We ran r2SCAN+rVV10 on a C atom (bonded to 3 C and Hf; one of 2 alike) of intact adsorbed Hf(MeCp)2Me(OMe) on dehydrated amorphous SiO2 surface exposing strained silicon atoms and bearing 1.4 free OH groups per square nanometer (coverage 0.69 per nm²) (remark: one small patch, and a learned potential made the glass; the surface is metastable, as it has a lower form) and found that its smallest bond length d(C–C) is 1.41 angstrom, its longest C-C bond distance is 1.49 angstrom, its bond length d(C-Hf) is 2.58 angstrom and its height along the surface normal, measured from the adsorbate-free slab's topmost heavy atom is -1.0 angstrom. We ran r2SCAN+rVV10 on a C atom (bonded to 3 C and Ru; one of 2 alike) of intact adsorbed Ru(EtCp)2 on clean m-ZrO2(-111) (coverage 0.75 per nm²) and found that its smallest bond length d(C–C) is 1.43 angstrom, its longest C-C bond distance is 1.50 angstrom, its bond length d(C-Ru) is 2.17 angstrom and its height along the surface normal, measured from the adsorbate-free slab's topmost heavy atom is 4.6 angstrom. We ran r2SCAN+rVV10 on a C atom (bonded to 3 C) of gaseous 1-isopropylcyclopentadiene (iPrCpH) (isolated molecule) and found that its smallest bond length d(C–C) is 1.35 angstrom and its longest C-C bond distance is 1.50 angstrom. When a C atom (in C4F4; bonded to 2 C, and to 3 Mo of the surface) of reacted hexafluorobutadiene (split into C4F4 (on Mo) and 2 × F (on Mo)) on clean Mo(110) (coverage 0.89 per nm²) is calculated with r2SCAN+rVV10 (remark: other products may be lower), the smallest bond length d(C–C) is 1.41 angstrom, the longest C-C bond distance is 1.46 angstrom, the minimum C–Mo bond distance to the substrate is 2.15 angstrom, the maximum C–Mo bond distance to the substrate is 2.53 angstrom and the height along the surface normal, measured from the adsorbate-free slab's topmost heavy atom is 1.7 angstrom. We ran r2SCAN+rVV10 on a C atom (bonded to 3 C) of gaseous benzaldehyde (isolated molecule) and found that its smallest bond length d(C–C) is 1.39 angstrom and its longest C-C bond distance is 1.47 angstrom. We ran r2SCAN+rVV10 on a C atom (bonded to 3 C and S) of gaseous tert-butanethiol (tBuSH) (isolated molecule) and found that its smallest bond length d(C–C) is 1.52 angstrom, its longest C-C bond distance is 1.53 angstrom and its bond length d(C-S) is 1.85 angstrom. When a C atom (in C5H8O2; bonded to 2 C and O) of reacted acetylacetone (enol) (inserted into a surface Si-Si bond) on OH/H-terminated Si(100)-(2×1) (one of each per dimer, all OH on the same side of the dimer row) (coverage 0.85 per nm²) is calculated with r2SCAN+rVV10 (remark: other products may be lower), the smallest bond length d(C–C) is 1.34 angstrom, the longest C-C bond distance is 1.49 angstrom, the bond length d(C-O) is 1.37 angstrom and the height along the surface normal, measured from the adsorbate-free slab's topmost heavy atom is 1.6 angstrom. We ran r2SCAN+rVV10 on a C atom (bonded to 3 C) of gaseous toluene (isolated molecule) and found that its smallest bond length d(C–C) is 1.39 angstrom and its longest C-C bond distance is 1.50 angstrom. When a C atom (in C6H5S; bonded to 2 C and S, and to Ru of the surface) of reacted PhSH (split into C6H5S (on O and Ru) and H (on Ru)) on Ru(0001), with a quarter layer of O in hcp hollows (2×2) (coverage 0.99 per nm²) is calculated with r2SCAN+rVV10 (remark: other products may be lower), the smallest bond length d(C–C) is 1.41 angstrom, the longest C-C bond distance is 1.54 angstrom, the bond length d(C-S) is 1.79 angstrom, the carbon–ruthenium bond distance to the surface is 2.15 angstrom and the height along the surface normal, measured from the adsorbate-free slab's topmost heavy atom is 0.9 angstrom. We ran r2SCAN+rVV10 on a C atom (in C14H17Ru; bonded to 3 C and Ru; one of 2 alike) of reacted Ru(EtCp)2 (split into C14H17Ru (on Al and Ru) and H (on Ru)) on clean RuAl(110) surface (coverage 1.00 per nm²) (remark: other products may be lower) and found that its smallest bond length d(C–C) is 1.44 angstrom, its longest C-C bond distance is 1.51 angstrom, its bond length d(C-Ru) is 2.11 angstrom and its height along the surface normal, measured from the adsorbate-free slab's topmost heavy atom is 3.8 angstrom. When a surface C atom (bonded to 4 C; 0.7 Å below the surface's top heavy atom; one of 16 alike) of bare diamond(100), with symmetric dimers (2×1) is calculated with r2SCAN+rVV10, the smallest bond length d(C–C) is 1.51 angstrom and the longest C-C bond distance is 1.57 angstrom. We ran r2SCAN+rVV10 on a C atom (bonded to 3 C and Y; one of 3 alike) of gaseous tris(ethylcyclopentadienyl)yttrium (Y(EtCp)3) (isolated molecule) and found that its smallest bond length d(C–C) is 1.41 angstrom, its longest C-C bond distance is 1.50 angstrom and its bond length d(C-Y) is 2.71 angstrom.